Simulation summary

PBEsol run on AlN, Mg_i defect, in the q = +2 charge state finished: d(Mg–N) for the 3 closest N atoms = 2.00 Å, stretching force constant between magnesium and each of its 3 nearest nitrogen atoms = 6.3 eV/Å², d(Mg–Al) for the 3 closest Al atoms = 2.28 Å, stretching force constant between magnesium and each of its 3 nearest aluminum atoms = 10.3 eV/Å², magnesium–nitrogen separation for the 4th to 6th closest neighbouring nitrogen atoms = 2.29 Å, k_stretch(Mg–N) for the 4th–6th nearest N = -0.5 eV/Å²
r²SCAN run on cubic BN, Mg_B defect, net charge: +1, number of unpaired electrons: 2 (remark: rough, as its spin state depends on the k-points) finished: distance between Mg and its nearest N neighbour = 1.82 Å, Mg–N distance (2nd to 4th nearest N atoms) = 1.84 Å